First-principles data

At the DFT (PBEsol) level, delafossite PdCoO2 [R-3m, no. 166] (+1.2% shear strain between [11-20] and [1-100]) shows an electron-phonon coupling constant λ of 0.053 and an electrons' mean free path at 300 K of 48.07 nm.
According to r2SCAN meta-GGA, LaRuNi [Imma, no. 74] has an electron-phonon coupling constant λ of 0.407 and an electrons' mean free path at 300 K of 4.144 nm.
According to DFT (PBEsol), AgAl5 [Pmmm, no. 47] has an electron-phonon coupling constant λ of 0.466 and an electrons' mean free path at 300 K of 13.82 nm.
According to r2SCAN meta-GGA, ZrIrRhNi [Pmmm, no. 47] has an electron-phonon coupling constant λ of 0.352 and an electrons' mean free path at 300 K of 6.682 nm.